compound & space group & system & method & remark & result \\
\hline
GeN$_{8}$Si$_{2}$SnZn$_{4}$ & No. 1 & - & PBE & - & average distance from Sn to its 4 nearest neighbors 2.060 Å \\
ordered AlTe$_{0.5}$Se$_{0.5}$ & - & substitutional Sn on the Al site (next to 1 Al and 3 Te) in a sheet, 1 in every 18 substituted & PBE & - & maximum local spin moment 0.036 μ_B \\
Al$_{3}$As$_{4}$Ga$_{3}$P$_{2}$ & No. 8 & - & r²SCAN+D3(BJ) & doubtful: it includes the strain energy of another functional's geometry & heat of formation -0.54 eV atom⁻¹ \\
Mn3Ir & P63/mmc & (10-10) surface, 8.9 Å film & PBE & doubtful & work function Φ 4.85 eV \\
Cu$_{2}$Ni$_{3}$Sn$_{2}$(001) surface & No. 12 & 9.7 Å thin film & MACE-MPA-0 (machine-learned potential) & - & γ$_{surf}$ 1.02 J/m2 \\
MgO & - & (0001)-oriented slab, roughly 11 Å in thickness, outermost Mg sites occupied by Zn & PBE & - & mean nearest-neighbour distance 2.034 Å; vertical height h between the lowest and highest atoms 8.591 Å; nearest-neighbour separation between a substitutional atom and the host film 2.034 Å \\
Al$_{5}$Ga$_{3}$Se$_{4}$Te$_{4}$ & - & isolated sheet & PBEsol & doubtful & ionisation energy 5.15 eV \\
ordered W$_{0.5}$Mo$_{0.5}$O$_{2}$ & - & substitutional Cr on the Mo site in a sheet, 1 in every 6 substituted & PBEsol & doubtful & CBM depth below vacuum 5.66 eV \\
LaCu2 & P6/mmm & (10-11) surface, 7.9 Å film & AM05 & - & DOS near E$_{F}$ (about ±0.2 eV) 0.797 states/eV per atom \\
Br$_{4}$CsI$_{2}$RbSn & No. 119 & - & PBEsol & - & heat of formation -1.30 eV atom⁻¹ \\
CdMg$_{2}$O$_{3}$(010) surface & No. 71 & 6.7 Å thin film & PBE0@PBE & - & calculated direct band gap 3.961 eV \\
MoSi$_{2}$Ti & No. 31 & neutral Si-site vacancy (next to 3 Mo, 2 Si and 4 Ti), periodic cell with 32 atoms & PBEsol & - & DOS near E$_{F}$ (about ±0.4 eV) 0.649 states/eV per atom \\